DFT results

- LiAgO (I4/mmm): HSE06 with spin-orbit coupling where it matters, at 300 K hole density-of-states effective mass (HSE06) 2.00 m_e
- Ba2PrInTe5 (Cmc2_1): DFT-HSE06 (remark: without spin-orbit coupling) hole density-of-states effective mass (HSE06) 0.92 m_e, electron density-of-states effective mass (HSE06) 0.28 m_e, HSE06 hole complexity factor 1.4, smallest principal hole effective mass (HSE06) 0.34 m_e, largest principal hole effective mass (HSE06) 1.97 m_e, smallest HSE06-calculated vertical energy distance from the hole band to the next band near the VB edge 0.05 eV
- monoclinic copper germanium sulphide (Cc): HSE06 with spin-orbit coupling where it matters, at 300 K hole density-of-states effective mass (HSE06) 1.19 m_e
- Ag2CdSnSeS3 (Cm): HSE06 with spin-orbit coupling where it matters, at 300 K hole density-of-states effective mass (HSE06) 1.05 m_e
- Ga2SeS (P-3m1): HSE06 with spin-orbit coupling where it matters, at 300 K hole density-of-states effective mass (HSE06) 0.91 m_e
- CaAu2O4 (I4_1/a): HSE06 with spin-orbit coupling where it matters, at 300 K hole density-of-states effective mass (HSE06) 3.15 m_e
- MgCd2S3 (Cmc2_1): HSE06 with spin-orbit coupling where it matters, at 300 K hole density-of-states effective mass (HSE06) 1.80 m_e
- K4BeP2 (R-3m): HSE06 with spin-orbit coupling where it matters, at 300 K hole density-of-states effective mass (HSE06) 15.70 m_e
- CaCd3O4 (Cmmm): HSE06 with spin-orbit coupling where it matters, at 300 K hole density-of-states effective mass (HSE06) 2.46 m_e
- cobalt arsenide sulfide (CoAsS) (P2_13): HSE06 with spin-orbit coupling where it matters, at 300 K hole density-of-states effective mass (HSE06) 1.39 m_e
- Nb2PS10 (P21212): DFT-HSE06 hole density-of-states effective mass (HSE06) 5.93 m_e, HSE06 hole complexity factor 3.1, smallest principal hole effective mass (HSE06) 1.36 m_e, smallest HSE06-calculated vertical energy distance from the hole band to the next band near the VB edge 0.00 eV, assured Nv*K* for holes (HSE06) 2.9, assured hole density-of-states effective mass (HSE06) 4.68 m_e
- CuGaSeS (I2_12_12_1): HSE06 with spin-orbit coupling where it matters, at 300 K hole density-of-states effective mass (HSE06) 0.78 m_e
- beta-Li2TiO3 (C2/c): HSE06 with spin-orbit coupling where it matters, at 300 K hole density-of-states effective mass (HSE06) 5.83 m_e
- SrCaYRuO6 (Pc): HSE06 with spin-orbit coupling where it matters, at 300 K (remark: without spin-orbit coupling) hole density-of-states effective mass (HSE06) 3.94 m_e
- In3AsP2 (Cc): HSE06 with spin-orbit coupling where it matters, at 300 K hole density-of-states effective mass (HSE06) 0.65 m_e
- half-Heusler HfPtSn: DFT-HSE06 hole density-of-states effective mass (HSE06) 1.33 m_e, HSE06 hole complexity factor 2.5, smallest principal hole effective mass (HSE06) 0.72 m_e, largest principal hole effective mass (HSE06) 0.72 m_e, smallest HSE06-calculated vertical energy distance from the hole band to the next band near the VB edge 0.00 eV, assured Nv*K* for holes (HSE06) 2.5
- Ba2OTe (P4/nmm): HSE06 with spin-orbit coupling where it matters, at 300 K hole density-of-states effective mass (HSE06) 1.41 m_e, electron density-of-states effective mass (HSE06) 0.43 m_e
- Al5As3Se3 (Pmm2), carriers: holes: HSE06 with spin-orbit coupling where it matters, at 300 K hole density-of-states effective mass (HSE06) 2.32 m_e
- germanium(IV) selenide (GeSe2) (I-42d), carriers: holes: HSE06 with spin-orbit coupling where it matters, at 300 K hole density-of-states effective mass (HSE06) 0.72 m_e
- diphosphorus pentaselenide (P2Se5) (P2_1/c): HSE06 with spin-orbit coupling where it matters, at 300 K hole density-of-states effective mass (HSE06) 4.01 m_e, electron density-of-states effective mass (HSE06) 3.01 m_e
- SnN2 (Pa-3): HSE06 with spin-orbit coupling where it matters, at 300 K hole density-of-states effective mass (HSE06) 1.54 m_e, electron density-of-states effective mass (HSE06) 2.57 m_e
- Zn5Se4S (P3m1): HSE06 with spin-orbit coupling where it matters, at 300 K hole density-of-states effective mass (HSE06) 0.60 m_e
- CaZn2As2 (P-3m1): HSE06 with spin-orbit coupling where it matters, at 300 K hole density-of-states effective mass (HSE06) 0.33 m_e
- Cd2ZnO3 (Imm2): HSE06 with spin-orbit coupling where it matters, at 300 K hole density-of-states effective mass (HSE06) 2.25 m_e